At the r²SCAN+rVV10 level, H2 adsorbed on a-SiO2 surface terminated by OH (4.1 nm⁻²), with Ru(PhEt)(Et-chd) anchored through Ru to the O of a surface O-H group whose H has moved to the Et-chd ligand (1.45 nm² supercell) (remark: not checked against measurements; one patch of a glass that a learned potential made; the precursor's own reaction is doubtful; the slab has a lower form) shows a ΔE_ads for the molecularly adsorbed state (negative = stable) of -0.07 eV.

According to r2SCAN, a Ga atom (bonded to 4 O at 1.83 to 1.87 Å) in amorphous InGaZnO4 (defect-free, quenched sample 7) (remark: such values missed their lab check; a learned potential made the glass) has a ⁷¹Ga NMR quadrupolar coupling parameter C_Q of -12.5 MHz and an EFG asymmetry parameter η of 0.69.